DFT results

compound	system	theory	remark	result
amorphous Al2O3 with 7.2 OH per nm²	reaction acetone → acetone* (bound by its C and its O), 1.11 nm² cell	r2SCAN+rVV10	this method missed its lab check on barriers; a lower path may exist; one patch of a glass that a learned potential made; the slab has a lower form	energy of the transition state with respect to the separated reactants -0.09 eV
wurtzite-type CoO(0001) surface with a bridging OH coverage of 5.7 nm⁻² (model of the native oxide of Co)	reaction C5H7O2* + H2O → Hacac + OH* at a full inhibitor layer of acetylacetone (enol) (bound by Hacac + OH* → C5H7O2* + H2O; 2.8 per nm²), A = 1.40 nm² per cell	HSE06-D3(BJ)//r2SCAN+rVV10	r2SCAN+rVV10 missed its lab check on layers' densities and losses; a higher saddle may lie on the way; a lower path may exist; the saddle may be that of another motion	energy of the transition state with respect to the separated reactants 0.69 eV
bare W(110)	reaction Mo(NtBu)2(NMe2)2 → Mo(NtBu)2(NMe2)* + NMe2* (Mo(NtBu)2(NMe2)2 = bis(tert-butylimido)bis(dimethylamido)molybdenum) at a full inhibitor layer of pyridine (bound by pyridine → C5H4N* + ½ H2; 4.7 per nm²), less one molecule per cell,, 1.48 nm² cell	r2SCAN+rVV10	not checked against measurements; from a constrained structure, not a true saddle	energy of the transition state with respect to the separated reactants 1.86 eV; reaction barrier from the adsorbed state 3.08 eV; change in transition-state energy due to the inhibitor (inhibited − uninhibited, most favorable site on each) 7.30 eV
a-HfO2 (6.7 OH/nm²)	reaction [C4H9S]* + Hf(MeCp)2Me2 → Me* + [C4H9S]Hf(MeCp)2Me (Hf(MeCp)2Me2 = dimethylbis(methylcyclopentadienyl)hafnium) at a full inhibitor layer of butanethiol (bound by BuSH + OH* → C4H9S* + H2O; 3.3 per nm²), A = 1.19 nm² per cell	ωB97M-V//r2SCAN+rVV10	not checked against measurements; an unconfirmed saddle; one patch of a glass that a learned potential made	energy of the transition state with respect to the separated reactants 0.28 eV; reaction barrier from the adsorbed state 1.24 eV
a-SiO2 (4.1 OH/nm²)	reaction O-H* + Hf(NEtMe)4 → O-Hf(NEtMe)3* + HNEtMe (Hf(NEtMe)4 = tetrakis(ethylmethylamido)hafnium) at a full inhibitor layer of (dimethylamino)trimethylsilane (bound by SiMe3(NMe2) + H* → SiC3H9* + C2H7N; 2.8 per nm²), less one molecule per cell,, A = 1.45 nm² per cell	optB88-vdW//r2SCAN+rVV10	not checked against measurements; from a constrained structure, not a true saddle; one patch of a glass that a learned potential made; the slab has a lower form	energy of the transition state with respect to the separated reactants -0.82 eV; reaction barrier from the adsorbed state 0.38 eV
amorphous Si3N4 surface with 4.3 NH2 nm⁻² and 4.3 NH nm⁻²	reaction [C4H7O2]* + MoCl5 → Cl* + [C4H7O2]MoCl4 at a full inhibitor layer of butanoic acid (bound by nPrCOOH + NH2* → C4H7O2* + NH3; 4.3 per nm²), A = 1.16 nm² per cell	optB88-vdW//r2SCAN+rVV10	not checked against measurements; a structure isn't fully relaxed; from a constrained structure, not a true saddle; its edge-sharing tetrahedra may be unusually reactive; one patch of a glass that a learned potential made; other bonds change too; the slab has a lower form	energy of the transition state with respect to the separated reactants 3.58 eV
bare Ru(0001)	reaction HfCpCl3 → C5H4Cl3Hf* + H* (by C-H scission; HfCpCl3 = trichloro(cyclopentadienyl)hafnium) at a full inhibitor layer of bis(dimethylamino)dimethylsilane (bound by SiMe2(NMe2)2 → SiC6H17N2* + ½ H2; 1.9 per nm²), 1.57 nm² cell	optB88-vdW//r2SCAN+rVV10	not checked against measurements; the inhibitors move aside, over an unknown barrier	energy of the transition state with respect to the separated reactants 0.81 eV; reaction barrier from the adsorbed state 1.55 eV; change in transition-state energy due to the inhibitor (inhibited − uninhibited, most favorable site on each) 2.54 eV; reaction energy from the separated reactants to the adsorbed products -0.50 eV
bare Mo(110)	reaction [C4H9S]* + GaCl3 → Cl* + [C4H9S]GaCl2* at a full inhibitor layer of butanethiol (bound by BuSH → C4H9S* + ½ H2; 5.9 per nm²), 1.54 nm² cell	rev-vdW-DF2//r2SCAN+rVV10	not checked against measurements; the top may be a constrained point on the way into the layer	energy of the transition state with respect to the separated reactants 1.40 eV
W native oxide, modeled as a-WO3 with 4.1 OH/nm²	reaction O-[C4H13NSi]* + HfCl4 → O-HfCl3* + [C4H13NSi]Cl at a full inhibitor layer of bis(dimethylamino)dimethylsilane (bound by SiMe2(NMe2)2 + 2 H* → SiC4H13N* + C2H7N; 2.0 per nm²), less one molecule per cell,, A = 1.46 nm² per cell	optB88-vdW//r2SCAN+rVV10	not checked against measurements; one patch of a glass that a learned potential made; the product isn't quite the equation's	energy of the transition state with respect to the separated reactants 1.23 eV; reaction barrier from the adsorbed state 3.26 eV; reaction energy from the separated reactants to the adsorbed products -0.53 eV
bare Cu(111)	reaction [C4H9S]* + AlCl3 → Cl* + [C4H9S]AlCl2* at a full inhibitor layer of butanethiol (bound by BuSH → C4H9S* + ½ H2; 6.1 per nm²), less one molecule per cell,, 1.48 nm² cell	optB88-vdW//r2SCAN+rVV10	not checked against measurements; the top may be a constrained point on the way into the layer	energy of the transition state with respect to the separated reactants -0.37 eV
OH-terminated a-MoO3 (4.1 OH/nm²) as a model for molybdenum native oxide	reaction Ru(dmbd)(CO)3 → C9H9O3Ru* + H* (by C-H scission; Ru(dmbd)(CO)3 = tricarbonyl(2,3-dimethylbutadiene)ruthenium), A = 1.46 nm² per cell	r2SCAN+rVV10	this method missed its lab check on barriers; from a constrained structure, not a true saddle; one patch of a glass that a learned potential made	energy of the transition state with respect to the separated reactants 0.46 eV
clean TiN(100)	reaction Mo(PhEt)2 → C16H19Mo* + H* (by C-H scission, on the surface's metal atoms; Mo(PhEt)2 = bis(ethylbenzene)molybdenum) at a full inhibitor layer of aniline (bound by aniline → C6H6N* + ½ H2; 4.5 per nm²), less one molecule per cell,, A = 1.78 nm² per cell	optB88-vdW//r2SCAN+rVV10	not checked against measurements; a structure isn't fully relaxed; other bonds change too	energy of the transition state with respect to the separated reactants 0.68 eV; change in transition-state energy due to the inhibitor (inhibited − uninhibited, most favorable site on each) 0.78 eV; reaction energy from the separated reactants to the adsorbed products 0.52 eV
bare Co(0001) surface	reaction Ru(EtCp)2 → C14H17Ru* + H* (by C-H scission; Ru(EtCp)2 = bis(ethylcyclopentadienyl)ruthenium) at a full inhibitor layer of butanethiol (bound by BuSH → C4H9S* + ½ H2; 6.1 per nm²), less one molecule per cell,, A = 1.47 nm² per cell	r2SCAN+rVV10	not checked against measurements; an unconfirmed saddle	energy of the transition state with respect to the separated reactants 1.07 eV; reaction barrier from the adsorbed state 1.65 eV; change in transition-state energy due to the inhibitor (inhibited − uninhibited, most favorable site on each) 1.69 eV
vitreous Si2N2O	reaction Si-O + H2 → Si-H + H-O of one molecule with one Si-O bond, attack on Si bonded to 3 O and 1 N, cleaving one 1.63 Å bond to O that bridges 2 Si at 120°, site chosen for low TS energy	rev-vdW-DF2 on r2SCAN+rVV10 geometries	barely checked against measurements; a learned potential made the glass; probably about 0.2 eV too low, to judge by coupled cluster on molecules; the attacked bond doesn't fully break	transition state energy E_TS (referenced to the free gas and pristine glass) 1.58 eV; activation energy relative to the molecule's lowest-energy state next to the bond 1.69 eV
amorphous Si4O5N2	reaction Si-N + HF → Si-F + H-N of one molecule with one Si-N bond, lowest found in a search over such bonds	r2SCAN+rVV10	barely checked against measurements; a learned potential made the glass; probably about 0.2 eV too low, to judge by coupled cluster on molecules; the attacked bond doesn't fully break	transition state energy E_TS (referenced to the free gas and pristine glass) -0.33 eV
amorphous silicon nitride with 20 at.% incorporated H (SiN:H, simulated as Si44N62H26)	reaction Si-H + NH3 → Si-NH2 + H2 of one molecule with one Si-H bond, arithmetic mean across 3 typical bonds	rev-vdW-DF2 on r2SCAN+rVV10 geometries	barely checked against measurements; the glass is a bond-switching model; probably about 0.2 eV too low, to judge by coupled cluster on molecules; at some sites it includes a lasting rearrangement of the glass	transition state energy E_TS (referenced to the free gas and pristine glass) 1.84 eV